Simulation summary

When Si–H oxidation in Si(GeH3)2(SiH3)–H (SiGe cluster model) by H2O2(aq) (reactants plus 3 explicit H2O, etchant conc. 1 M, multistep oxidative route) is calculated with ωB97M-V/C-PCM//B3LYP-D4 (remark: this method missed its lab check), the Gibbs energy of the reactant complex relative to the separated reactants (25 °C) is 46.4 kJ/mol, the Gibbs energy of the intermediate relative to the separated reactants (adduct, 25 °C) is 110.6 kJ/mol, the Gibbs energy of the second transition state relative to the separated reactants (H-O forms, Si-H breaks and O-O breaks, 25 °C) is 145.9 kJ/mol and the Gibbs energy of the product complex relative to the separated reactants (25 °C) is -377.2 kJ/mol. We ran TASK on r²SCAN+rVV10 geometries on a ferroelectric Pca2_1 Hf0.5Zr0.5O2(001) film sandwiched between W(110) electrodes under short-circuit conditions (8-cation-layer monodomain film, cation-ordered, sharp interfaces, bcc W electrodes strained to the film lattice, 1/2 excess N per terminal cation at the top interface, P referenced to cubic fluorite and directed toward the top electrode) (remark: not checked against measurements) and found that its shift of the top interface's electron barrier from the stoichiometric interface's is -0.06 eV. When gaseous Ca(OH)2 (name: dihydroxocalcium) is calculated with binary-encounter-Bethe (BEB) theory on Hartree-Fock orbitals with an ωB97M-V threshold (remark: not checked against measurements), the total electron-impact ionization cross section at 70 eV is 7.27 Å², the total electron-impact ionization cross section at 100 eV is 7.15 Å², the total electron-impact ionization cross section at 200 eV is 5.82 Å², the total electron-impact ionization cross section at 500 eV is 3.50 Å² and the total electron-impact ionization cross section at 1000 eV is 2.14 Å². When gaseous SbS2⁻ (anion of: antimony disulfide) is calculated with ωB97M-V//ωB97X-D3(BJ), the ground-state spin multiplicity is 1. We ran ωB97M-V/SMD//B3LYP-D4 on the first intermediate in the aqueous cleavage of the Si-N bond of SiH2(NH2)-NHSiH3 (a cluster model of hydrogen-rich nitride or polysilazane) by F⁻ (3 further explicit waters, etchant at 1 mol/L, associative path; at this point: adduct) and found that its Si-N Wiberg bond order (bond to the leaving group) is 0.71, its intrinsic atomic orbital charge on the central Si is 1.30 e, its intrinsic atomic orbital charge on the leaving N is -1.17 e and its Si-F Wiberg bond order (new bond) is 0.37. We ran DFT (PBEsol) on P on the Ti site at the (011) twin boundary in C54 TiSi2 (area per solute 1.13 nm², axis convention a < b < c) (remark: not checked against measurements) and found that its segregation energy from a substitutional site in bulk TiSi2 (negative if bound) (most stable site) is -0.87 eV. When 1T-RhTe2 [No. 164] (structure optimized with r2SCAN) is calculated with r²SCAN + Boltzmann transport with a constant mean free path (remark: this method missed its lab check; without dispersion, so weakly bound layers or chains may lie too far apart), the ordinary weak-field Hall coefficient at 295 K (negative if electron-like) (field along a) is 1.30 ×10⁻¹⁰ m³/C, the ordinary weak-field Hall coefficient at 295 K (negative if electron-like) (field along c) is 3.83 ×10⁻¹⁰ m³/C and the ordinary weak-field Hall coefficient at 295 K (negative if electron-like) (averaged over directions) is 2.14 ×10⁻¹⁰ m³/C. When a free-standing 0.44 nm thick (100) film of CoSi [P213] (8 atomic layers, both faces Co/Si-terminated and cut 0.87 Å above the next Co/Si layer, 300 K, current along the more conductive in-plane <100> axis) is calculated with DFT (r2SCAN) (remark: not checked against measurements; the relaxation wasn't fully converged; magnetic here, unlike the bulk, perhaps spuriously; functionals differ widely on its moments), the ballistic conductance per width is 3.62 G₀/nm, the ballistic conductance per cross-sectional area is 0.640 ×10¹⁵ S/m², the ratio to the bulk's ballistic conductance per area is 9.74, the ratio to the bulk's conductivity (at the same constant relaxation time) is 22.3 and the share of the ballistic conductance in the majority spin channel is 51 %. We ran harmonic transition-state theory on r²SCAN+rVV10//rev-vdW-DF2 on the reaction CH2CH* + O* → C2H2* + OH* on the Co(0001) surface (remark: the same calculation in rev-vdW-DF2 missed its lab check on barriers) and found that its log10 of the forward rate constant in s⁻¹ (200 °C, per site at unit coverages) is 5.8, its log10 of the forward rate constant in s⁻¹ (300 °C, per site at unit coverages) is 7.1, its log10 of the forward rate constant in s⁻¹ (400 °C, per site at unit coverages) is 8.0 and its log10 of the backward rate constant in s⁻¹ (300 °C, per site at unit coverages) is -0.1. When a surface O atom (bonded to H and Zn, and to C of the adsorbate; donating an H bond to O; 0.6 Å above the adsorbate-free surface's top heavy atom) beside intact adsorbed acetic acid on hydroxylated wurtzite ZnO(0001), with 5.6 bridging OH per nm² (coverage 0.92 per nm²) is calculated with r²SCAN on r²SCAN+rVV10 geometries (remark: the slab has an unscreened polarization field; at best metastable, as a reacted form is lower; a bond of the surface opens), the Bader charge of O (ground state) is -1.23 e and the Bader charge of O (with the core hole, counting its charge) is -0.74 e. When a surface O atom (bonded to 3 Hf, and to Si of the adsorbate; 1.0 Å below the adsorbate-free surface's top heavy atom) beside the adsorbed product of the step O-H* + Si(nPr)Cl3 → O-Si(nPr)Cl2* + HCl on hydroxylated (-111) face of monoclinic-phase HfO2 bearing 2.3 terminal and 2.3 bridging OH groups per square nanometer (surface coverage 0.76 nm⁻²) is calculated with r²SCAN+rVV10 (remark: the product may have lower forms), the shortest bond length O-Hf is 2.30 Å, the longest bond length O-Hf is 2.34 Å and the bond length O-Si (to the adsorbate) is 1.78 Å. We ran transition-state theory on rev-vdW-DF2//r²SCAN+rVV10 on the reaction O-H* + MoCl5 → O-MoCl4* + HCl at a full inhibitor layer of benzotriazole (bound by benzotriazole + OH* → C6H4N3* + H2O; 2.1 per nm²), less one molecule per cell, on amorphous SiO2 with 4.1 OH per nm² (1.45 nm² cell, gas at 10 Pa) (remark: not checked against measurements; one patch of a glass that a learned potential made; the reference layer relaxed to a lower form; the slab has a lower form; with estimated vibrations) and found that its log10 of the net rate per site in s⁻¹, ignoring competing reactions (250 °C) is 0.3, its log10 of the net rate per site in s⁻¹, ignoring competing reactions (400 °C) is 0.0 and its log10 of the net rate per site in s⁻¹, ignoring competing reactions (550 °C) is -0.1. When the aqueous cleavage of the Zr-O bond of Zr(OH)3-OSi(OH)3 (a cluster model of a silicate of Zr) by acid hydrolysis with H3O⁺ (1 M etchant, +3 explicit H2O, hydrolytic cleavage) is calculated with ωB97M-V/SMD//B3LYP-D4 (remark: this method missed its lab check; the metal has fewer neighbors than in many solids, so may react far more easily than its film; the metal may hold too few waters; ωB97M-V's barriers on metals are below measured ones; forms with a further bridge, which can be much lower, were left out), the Gibbs energy barrier at 25 °C (largest rise from the reactants or any minimum reached first) is 63.7 kJ/mol and the log10 of the Eyring rate per bond in s⁻¹ (25 °C, 1 mol/L of etchant) is 1.6. When MoO2(CH3)I(ads) → MoO2I(ads) + CH3(ads) on Mo(321) is calculated with r²SCAN+rVV10//rev-vdW-DF2 (remark: the same calculation in rev-vdW-DF2 missed its lab check; only an estimate, as no saddle converged), the activation barrier from the adsorbed reactant is 0.59 eV. We ran ωB97M-V without VV10//ωB97X-D3(BJ) on gaseous MoO2(OH) (name: hydroxodioxomolybdenum) and found that its dipole moment is 3.35 D. We ran DD-RSH-CAM on Si(i) in ordered PbZr0.5Ti0.5O3 [No. 160] (remark: this charge state isn't settled) and found that its distance from the Si atom to its nearest neighbour, O (charge +4) is 1.68 Å, its distance from the Si atom to its nearest neighbour, O (charge +2) is 1.63 Å and its distance from the Si atom to its nearest neighbour, O (charge 0) is 1.66 Å. We ran PBE0-D3(BJ)//ωB97X-D3(BJ) on the gas-phase dissociative electron attachment e⁻ + Co(EtCp) → Co⁻ + EtCp (remark: not checked against measurements) and found that its thermochemical threshold energy at 0 K is 1.82 eV. When the reaction Ru(dmpd)2(g) → Ru(s) + 17/2 C(s) + 11/2 CH4(g) (dmpd: 2,4-dimethylpentadienyl) is calculated with rev-vdW-DF2 (remark: this method missed its lab check, putting depositions too far uphill), the electronic reaction energy is -5.66 eV, the reaction free energy with each gas at 1 bar (200 °C) is -8.75 eV, the reaction free energy with each gas at 1 bar (300 °C) is -9.32 eV and the reaction free energy with each gas at 1 bar (400 °C) is -9.88 eV. We ran r²SCAN ΔSCF on a nearest-neighbor C(O)–V(O) pair in monoclinic ZrO2 [No. 14] (charge -2, on the O site with 4 Zr at 2.15 to 2.27 Å, atom: O with 3 Zr at 2.00 to 2.18 Å, 2.6 Å from the defect) (remark: such values missed their lab check) and found that its core-level O 1s binding-energy shift (relative to the same site in the perfect crystal) is -0.68 eV, its core-level O 1s binding-energy shift (relative to the mean over O's sites in the perfect crystal) is -0.90 eV, its initial-state part of the O 1s shift (relative to the same site in the perfect crystal) is -0.58 eV and its final-state (screening) part of the O 1s shift (relative to the same site in the perfect crystal) is -0.10 eV. We ran harmonic transition-state theory on optB88-vdW//rev-vdW-DF2 on hydrogen abstraction from N2H4* by acac*, yielding NH2NH* and Hacac*, on Cu(111) (Hacac: acetylacetone (enol), acac: acetylacetonate) (remark: the same calculation in rev-vdW-DF2 missed its lab check on barriers; a lower minimum lies just before the saddle) and found that its log10 of the forward rate constant in s⁻¹ (200 °C, per site at unit coverages) is 8.6, its log10 of the forward rate constant in s⁻¹ (300 °C, per site at unit coverages) is 9.1 and its log10 of the forward rate constant in s⁻¹ (400 °C, per site at unit coverages) is 9.5. When dissociative electron attachment to gas-phase CH3CCl3 yielding Cl⁻ and CH3CCl2 (parent molecule: 1,1,1-trichloroethane) is calculated with B2GP-PLYP-D3(BJ)//ωB97X-D3(BJ) (remark: not checked against measurements), the thermochemical threshold energy at 0 K is -0.47 eV. When CHNC(ads) on Ru(0001) is calculated with rev-vdW-DF2, the net Bader charge on the adsorbate is -0.84 e, the work function change on adsorption (one adsorbate per 1.02 nm²) is 0.01 eV and the highest harmonic wavenumber of the adsorbate is 2947 cm-1. We ran DFT (r2SCAN) on near-interfacial V_O in an amorphous Al2O3/In3GaZn2O8 bilayer, both layers amorphous (mixed Ga/In/Zn coordination (1/1/1), 1.1 Å inside a-In3GaZn2O8 from interface 1) (remark: one site in one model; shallow levels aren't counted; a lower structure may be missing) and found that its stable charge across the gap of amorphous In3GaZn2O8 is 2 e. We ran PBEsol with a finer k-mesh on r²SCAN+rVV10 geometries on a short-circuited SrVO3(001)/ZrO2(001)/SrVO3(001) capacitor with a polar Pca2_1 film and SrO-terminated electrodes (8 cation planes thick, cubic perovskite SrVO3 strained to fit the film, abrupt single-domain model, polarization counted from cubic fluorite) (remark: the same calculation in r2SCAN+rVV10 missed its lab check; the electrode is strained by up to 6.3%; sensitive to spin; includes any change in the interface's bonding) and found that its change in the electron barrier on polarization switching (pointing away from the electrode minus toward it) is -0.23 eV. We ran r²SCAN-D4//PBE0-D3(BJ) on the gas-phase reaction Zr(CH3O)(MeCp)2(CH3) → Zr(cyclo[C(CH2)CHCHCHCH])(MeCp)(CH3) + CH3OH (remark: the same calculation in ωB97M-V missed its lab check on main-group barriers; the saddle lies below the separated products) and found that its activation enthalpy at 298 K (one step) is 174.5 kJ/mol. When an O atom (bonded to 1 Ga and 3 Zn; 2.69 Å from the defect) at interstitial H (charge +1; as a hydroxyl; nearest metals Ga at 2.3 Å, Zn at 2.5 Å, Zn at 2.7 Å, In at 2.8 Å and In at 3.5 Å) in amorphous InGaZnO4 generated with a cooling rate of 270 K/ps is calculated with DFT (r2SCAN) (remark: such values missed their lab check; a learned potential made the glass; includes a lasting rearrangement of the glass), the quadrupole coupling C_Q of ¹⁷O is -2.31 MHz and the field-gradient asymmetry η is 0.85. We ran CCSD(T)//ωB97X-D3(BJ) on the RuHCl2 + Cl⁺ + 2e⁻ channel in the electron ionization of gas-phase RuHCl3 (remark: not checked against measurements; some of this molecule's thresholds have a large triples correction; a ground state's spin is unsure) and found that its thermochemical threshold energy at 0 K is 15.33 eV. When one impact of a neutral 25 eV Ar atom on monolayer of MoS2 (incident along the normal, on a line that passes 0.98 Å from S at the top and 1.12 Å from Mo 1.6 Å below the top, slab at 0 K, at the moment of the greatest force on the projectile) is calculated with DFT (r2SCAN) (remark: not checked against measurements; one trajectory, not a mean), the potential energy (relative to the slab at rest and the projectile far away) is 10.95 eV. We ran rev-vdW-DF2//r²SCAN+rVV10 on the etch step (*Si)3SiF + CF3(g) → (*Si)2SiF(CF3) + *Si• (CF3• breaking the Si-Si back bond) on Si(111) covered by 1 ML F (one per top Si atom) (periodic surface cell, 1.15 nm² in area) (remark: not checked against measurements) and found that its adsorption energy before reaction (negative if bound) is -0.13 eV and its reaction energy (from the separated reactants to the product, at the best site found) is -0.22 eV. When Sb(N) in β-Si3N4 (N site surrounded by 3 Si atoms averaging 1.74 Å away, m_tot(q = 0) = 0 μB, m_tot(q = -1) = 1 μB) is calculated with HISS (remark: it has rearranged away from the named sites; one charge is never the lowest (negative U); the carrier changes its orbital on the way; from an extrapolated curve; such barriers missed their lab check, and real ones can be far lower), the classical capture barrier from the configuration-coordinate curves (electron capture at charge 0) is 0.05 eV. We ran DD-RSH-CAM on Na(Si) in 4H-SiC [No. 186] (Wyckoff 2a site, 4-fold coordinated by C, mean neighbour distance 1.88 Å) and found that its distance from the Na atom to its nearest neighbour, C (charge -2) is 2.18 Å, its displacement of the Na atom from the lattice site (charge -2) is 0.07 Å, its distance from the Na atom to its nearest neighbour, C (charge -3) is 2.19 Å and its displacement of the Na atom from the lattice site (charge -3) is 0.05 Å. We ran G0W0@r²SCAN + r²SCAN relaxation energies on O(C) in C [No. 227] (remark: a charge may not be stable; an unsure finite-size correction; the host's gap may be too narrow; not converged with the cell's size; not checked against measurements) and found that its transition level above valence band (-1/-2) is 5.65 eV.